Computed values

Q: What does PBEsol give for a (111) surface slab of Ti₆In₂N (approximately 10 Å thick, indexed in the ordered unit cell, with Sc on the outermost In sites)?
A: The workfunction is 4.09 eV.

Q: What does PBEsol give for the (100) surface of HfGe2 in Cmcm (3.8 Å film)?
A: The workfunction is 4.40 eV.

Q: What does PBEsol give for a (110)-oriented surface of cubic Ti₂MoAu in Fm3̄m, #225 (slab thickness = 8.9 Å)?
A: The workfunction is 4.56 eV.

Q: What does HSE06 give for a (100)-oriented surface of monoclinic Rh₂In₅ in C2/m, #12 (slab thickness = 13.2 Å)?
A: The workfunction is 4.36 eV.

Task: estimate the HSE06 result for a (010)-oriented surface of orthorhombic Pd₂Cu₃Ga₈ in Cmmm, #65 (slab thickness = 12.3 Å).
Answer: workfunction 4.41 eV

Q: What does r²SCAN give for a (0001)-oriented surface of trigonal La₂Pt₆Zn in P3̄m1, #164 (slab thickness = 6.1 Å) (remark: doubtful)?
A: The workfunction is 4.60 eV.

Q: What does r²SCAN give for a (110)-oriented surface of orthorhombic Ti₃GeC in Cmcm, #63 (slab thickness = 6.0 Å)?
A: The workfunction is 3.47 eV.

Task: estimate the SCAN+rVV10 result for a (110)-oriented surface of cubic Li₂CaGe in Fm3̄m, #225 (slab thickness = 11.6 Å).
Answer: workfunction 3.00 eV